First-principles data

the aqueous equilibrium [Ni(H2O)6]²⁺ + C2H6O7P2²⁻ ⇌ [Ni(C2H6O7P2)(H2O)4] + 2 H2O, ligand, in any protonation state: 1-hydroxyethane-1,1-diphosphonate by PBE0-D3(BJ)/SMD//B3LYP-D4 with no outer waters (remark: the same calculation in ωB97M-V/SMD missed its lab check; the method's mean absolute error on like measurements is 8.8 log units) → log K for binding at 25 °C 16.2
solution-phase equilibrium C$_{5}$H$_{7}$O$_{2}$⁻ + [Sn(H$_{2}$O)$_{5}$]²⁺ ⇌ [Sn(C$_{5}$H$_{7}$O$_{2}$)(H$_{2}$O)$_{2}$]⁺ + 3 H$_{2}$O (solvent: water), ligand, in any protonation state: acetylacetonate by ωB97M-V/SMD//B3LYP-D4 with 12 explicit outer waters plus a DLPNO-CCSD(T) correction found without them (remark: the same calculation in ωB97M-V/SMD missed its lab check; the method's mean absolute error on like measurements is 2.3 log units) → log K for binding at 25 °C 8.2
ligand-exchange equilibrium [Co(H$_{2}$O)$_{6}$]²⁺ + C$_{2}$H$_{7}$NO ⇌ [Co(C$_{2}$H$_{7}$NO)(H$_{2}$O)$_{4}$]²⁺ + 2 H$_{2}$O in water, ligand, in any protonation state: ethanolamine by r2SCAN-D4/SMD//B3LYP-D4 with no outer waters (remark: the same calculation in ωB97M-V/SMD missed its lab check; the method's mean absolute error on like measurements is 8.8 log units) → log K for binding at 25 °C 6.6
complex formation equilibrium C$_{2}$H$_{3}$N$_{3}$ + [Co(H$_{2}$O)$_{6}$]²⁺ ⇌ [Co(C$_{2}$H$_{3}$N$_{3}$)(H$_{2}$O)$_{5}$]²⁺ + H$_{2}$O in aqueous medium, ligand, in any protonation state: 1,2,3-triazole by r2SCAN-D4/SMD//B3LYP-D4 with 12 explicit outer waters (remark: the same calculation in ωB97M-V/SMD missed its lab check; the method's mean absolute error on like measurements is 1.9 log units) → log K for binding at 25 °C 2.0
[In(H$_{2}$O)$_{6}$]³⁺ + CH$_{3}$S⁻ ⇌ [In(CH$_{3}$S)(H$_{2}$O)$_{5}$]²⁺ + H$_{2}$O in water, ligand, in any protonation state: methanethiolate by ωB97M-V/SMD//B3LYP-D4 with no outer waters (remark: this method missed its lab check; the method's mean absolute error on like measurements is 8.1 log units) → log K for binding at 25 °C 25.2, ΔG° of reaction at 25 °C -143.8 kJ mol⁻¹
[Co(H$_{2}$O)$_{6}$]³⁺ + C$_{3}$H$_{3}$N$_{2}$⁻ ⇌ [Co(C$_{3}$H$_{4}$N$_{2}$)(OH)(H$_{2}$O)$_{4}$]²⁺ + H$_{2}$O in water, ligand, in any protonation state: pyrazole by r2SCAN-D4/SMD//B3LYP-D4 with 12 explicit outer waters (remark: the same calculation in ωB97M-V/SMD missed its lab check; the method's mean absolute error on like measurements is 1.9 log units) → log K for binding at 25 °C 19.1
[Ce(H$_{2}$O)$_{8}$]³⁺ + H$_{3}$SiO$_{4}$⁻ ⇌ [Ce(H$_{3}$SiO$_{4}$)(H$_{2}$O)$_{7}$]²⁺ + H$_{2}$O in water, ligand, in any protonation state: silicate by ωB97M-V/SMD//B3LYP-D4 with 12 explicit outer waters (remark: this method missed its lab check; the method's mean absolute error on like measurements is 1.8 log units) → log K for binding at 25 °C 5.0, ΔG° of reaction at 25 °C -28.8 kJ mol⁻¹
aqueous equilibrium [Cu(H2O)4]⁺ + S2O3²⁻ ⇌ [Cu(S2O3)(H2O)3]⁻ + H2O, ligand, in any protonation state: thiosulfate by ωB97M-V/SMD//B3LYP-D4 with 12 explicit outer waters (remark: this method missed its lab check; the method's mean absolute error on like measurements is 1.8 log units) → log K for binding at 25 °C 10.4, ΔG° of reaction at 25 °C -59.6 kJ mol⁻¹
reaction of [Au(H$_{2}$O)$_{4}$]³⁺ with C$_{6}$H$_{5}$N$_{3}$ in water to yield [Au(C$_{6}$H$_{5}$N$_{3}$)(H$_{2}$O)$_{3}$]³⁺ and H$_{2}$O, ligand, in any protonation state: benzotriazole by DLPNO-CCSD(T)/CBS//B3LYP-D4 plus ωB97M-V/SMD solvation with no outer waters (remark: the same calculation in ωB97M-V/SMD missed its lab check; the method's mean absolute error on like measurements is 9.5 log units) → log K for binding at 25 °C 13.5
formation of dissolved [Cu(C$_{4}$H$_{4}$O$_{5}$)(H$_{2}$O)$_{5}$] from [Cu(H$_{2}$O)$_{6}$]²⁺ and C$_{4}$H$_{4}$O$_{5}$²⁻ in water with release of H$_{2}$O, ligand, in any protonation state: L-malate by ωB97M-V/SMD//B3LYP-D4 with 12 explicit outer waters (remark: this method missed its lab check; the method's mean absolute error on like measurements is 1.8 log units) → log K for binding at 25 °C 8.4, ΔG° of reaction at 25 °C -48.1 kJ mol⁻¹
displacement of 2 H$_{2}$O from [Pd(H$_{2}$O)$_{4}$]²⁺(aq) by C$_{3}$H$_{2}$O$_{4}$²⁻(aq) to form [Pd(C$_{3}$H$_{2}$O$_{4}$)(H$_{2}$O)$_{2}$](aq), ligand, in any protonation state: malonate by PBE0-D3(BJ)/SMD//B3LYP-D4 with no outer waters (remark: the same calculation in ωB97M-V/SMD missed its lab check; the method's mean absolute error on like measurements is 8.8 log units) → log K for binding at 25 °C 26.8
formation of [Ru(C$_{3}$H$_{4}$N$_{2}$)(OH)(H$_{2}$O)$_{4}$]⁺ from [Ru(H$_{2}$O)$_{6}$]²⁺ and C$_{3}$H$_{3}$N$_{2}$⁻ with release of H$_{2}$O in aqueous solution, ligand, in any protonation state: pyrazole by r2SCAN-D4/SMD//B3LYP-D4 with no outer waters (remark: the same calculation in ωB97M-V/SMD missed its lab check; the method's mean absolute error on like measurements is 8.8 log units) → log K for binding at 25 °C 22.6
the aqueous equilibrium [Ag(H2O)5]⁺ + C3H4N2 ⇌ [Ag(C3H4N2)(H2O)2]⁺ + 3 H2O, ligand, in any protonation state: imidazole by LC-ωPBE-D3(BJ)/SMD//B3LYP-D4 with no outer waters (remark: the same calculation in ωB97M-V/SMD missed its lab check; the method's mean absolute error on like measurements is 8.8 log units; a structure keeps a stray imaginary mode) → log K for binding at 25 °C 7.9
reaction [Ru(H$_{2}$O)$_{6}$]³⁺ + C$_{5}$H$_{7}$O$_{2}$⁻ ⇌ [Ru(C$_{5}$H$_{7}$O$_{2}$)(H$_{2}$O)$_{4}$]²⁺ + 2 H$_{2}$O in aqueous solution, ligand, in any protonation state: acetylacetonate by LC-ωPBE-D3(BJ)/SMD//B3LYP-D4 with no outer waters (remark: the same calculation in ωB97M-V/SMD missed its lab check; the method's mean absolute error on like measurements is 8.8 log units) → log K for binding at 25 °C 29.4
the aqueous equilibrium [Cu(H2O)4]⁺ + C6H12NO4⁻ ⇌ [Cu(C6H12NO4)(H2O)] + 3 H2O, ligand, in any protonation state: bicinate by ωB97M-V/SMD//B3LYP-D4 with 12 explicit outer waters (remark: this method missed its lab check; the method's mean absolute error on like measurements is 1.8 log units) → log K for binding at 25 °C 5.5, ΔG° of reaction at 25 °C -31.6 kJ mol⁻¹
aqueous 1:1 reaction of [Fe(H$_{2}$O)$_{6}$]³⁺ with the CO$_{3}$²⁻ anion yielding [Fe(HCO$_{3}$)(OH)(H$_{2}$O)$_{4}$]⁺ plus H$_{2}$O, ligand, in any protonation state: carbonate by ωB97M-V/C-PCM//B3LYP-D4 with no outer waters (remark: the same calculation in ωB97M-V/SMD missed its lab check) → log K for binding at 25 °C 53.6
the aqueous equilibrium [Co(H2O2)(O2)(H2O)4]⁺ + HO2⁻ ⇌ [Co(HO2)(H2O2)(O2)(H2O)3] + H2O, ligand, in any protonation state: peroxide by r2SCAN-D4/SMD//B3LYP-D4 with 12 explicit outer waters (remark: the same calculation in ωB97M-V/SMD missed its lab check; the method's mean absolute error on like measurements is 1.9 log units; a ligand is largely a radical, so the oxidation state is only formal) → log K for binding at 25 °C 1.5
solution-phase equilibrium C$_{2}$H$_{4}$NO$_{2}$⁻ + [Pb(H$_{2}$O)$_{6}$]²⁺ ⇌ [Pb(C$_{2}$H$_{4}$NO$_{2}$)(H$_{2}$O)$_{3}$]⁺ + 3 H$_{2}$O (solvent: water), ligand, in any protonation state: glycinate by ωB97M-V/SMD//B3LYP-D4 with 12 explicit outer waters (remark: this method missed its lab check; the method's mean absolute error on like measurements is 1.8 log units) → log K for binding at 25 °C 6.0, ΔG° of reaction at 25 °C -34.3 kJ mol⁻¹
aqueous-phase complex formation step [TiCl$_{3}$(H$_{2}$O)$_{3}$]⁺ + Cl⁻ ⇄ [TiCl$_{4}$(H$_{2}$O)$_{2}$] + H$_{2}$O by ωB97M-V/C-PCM//B3LYP-D4 with no outer waters (remark: the same calculation in ωB97M-V/SMD missed its lab check) → log K for binding at 25 °C 10.4
the aqueous equilibrium [Ni(C2H7NO)(H2O)4]²⁺ + C2H7NO ⇌ [Ni(C2H7NO)2(H2O)2]²⁺ + 2 H2O, ligand, in any protonation state: ethanolamine by ωB97M-V/SMD//B3LYP-D4 with no outer waters (remark: this method missed its lab check; the method's mean absolute error on like measurements is 8.1 log units) → log K for binding at 25 °C 6.3, ΔG° of reaction at 25 °C -36.2 kJ mol⁻¹
solution-phase equilibrium C$_{3}$H$_{3}$N$_{2}$⁻ + [Zn(H$_{2}$O)$_{6}$]²⁺ ⇌ [Zn(C$_{3}$H$_{4}$N$_{2}$)(OH)(H$_{2}$O)$_{3}$]⁺ + 2 H$_{2}$O (solvent: water), ligand, in any protonation state: imidazole by DLPNO-CCSD(T)/CBS//B3LYP-D4 plus ωB97M-V/SMD solvation with no outer waters (remark: the same calculation in ωB97M-V/SMD missed its lab check; the method's mean absolute error on like measurements is 9.5 log units) → log K for binding at 25 °C 14.9
reaction [Mn(H$_{2}$O)$_{6}$]²⁺(aq) + Cl⁻(aq) ⇌ [MnCl(H$_{2}$O)$_{5}$]⁺(aq) + H$_{2}$O by ωB97M-V/SMD//B3LYP-D4 with no outer waters (remark: this method missed its lab check; the method's mean absolute error on like measurements is 8.1 log units) → log K for binding at 25 °C 8.4, ΔG° of reaction at 25 °C -48.0 kJ mol⁻¹
complexation reaction [Cd(H$_{2}$O)$_{7}$]²⁺ + Cl⁻ → [CdCl(H$_{2}$O)$_{5}$]⁺ + 2 H$_{2}$O in water by DLPNO-CCSD(T)/CBS//B3LYP-D4 plus ωB97M-V/SMD solvation with no outer waters (remark: the same calculation in ωB97M-V/SMD missed its lab check; the method's mean absolute error on like measurements is 9.5 log units) → log K for binding at 25 °C 13.0
solution-phase equilibrium C$_{2}$H$_{3}$O$_{3}$⁻ + [Ni(H$_{2}$O)$_{6}$]²⁺ ⇌ [Ni(C$_{2}$H$_{3}$O$_{3}$)(H$_{2}$O)$_{4}$]⁺ + 2 H$_{2}$O (solvent: water), ligand, in any protonation state: glycolate by r2SCAN-D4/SMD//B3LYP-D4 with 12 explicit outer waters (remark: the same calculation in ωB97M-V/SMD missed its lab check; the method's mean absolute error on like measurements is 1.9 log units) → log K for binding at 25 °C 8.4